First-principles data

Crystal & Space group & Case & Theory & Remark & Magnetic moment per atom [μB/atom] & experimental value \\
\hline
CeAg2In & Fm-3m & - & PBEsol+SOC & - & 0.14 & - \\
Ni$_{7}$Sn & Fm-3m & 3 GPa & DFT (r2SCAN) & - & 0.45 & - \\
MnPt$_{2}$Al & Cmmm & +3% (010) biaxial strain, out-of-plane dimension fixed & WC & not the ground state & 1.08 & - \\
UPt & Cmcm & (001) plane strained biaxially by +3.6% & TM & doubtful: a label or description may not fit the structure that was computed & 0.82 & unstrained UPt (CrB type, Cmcm): saturation moment per atom 0.1 μB (approximate, magnetization) \\
Gd$_{2}$Co$_{2}$B$_{3}$C & P1 & - & HSEsol & - & 2.04 & - \\
UFeGa$_{5}$ & P4/mmm & - & mBEEF & doubtful & 0.15 & - \\
Ta3Mn5Co3Zn & P3m1 & - & AM05 & - & 0.07 & - \\
Ti$_{4}$CoCu & P4/mmm & (110) plane strained biaxially by +1% & DFT-PBEsol & - & 0.05 & - \\
ZnNiO$_{2}$ & Pmmm & - & EV93 & - & 0.00 & - \\
CuOF & Pna2$_{1}$ & - & PBEsol+SOC & - & 0.04 & - \\
TiMnRh$_{2}$ & P4/mmm & - & r2SCAN+SOC & not the ground state & 1.18 & - \\
Rb$_{2}$CaMn$_{2}$Te$_{4}$ & C2/m & cell parameters taken from Cs$_{2}$CaMn$_{2}$Te$_{4}$ & DFT-PBEsol & - & 0.00 & - \\
Ba1 Fe1 O6 Sc1 Sr1 & F$\bar{4}$3m & - & AM05 & not the ground state & 0.30 & - \\
BaLaFe4O7 & I-4 & - & DFT (r2SCAN) & - & 1.31 & - \\
BaCo2Ge & P63/mmc & at 3 GPa & DFT (r2SCAN) & doubtful & 0.82 & - \\
MgNi$_{2}$ & Pnma & cell parameters taken from MgPd$_{2}$ & DFT (r2SCAN) & - & 0.29 & - \\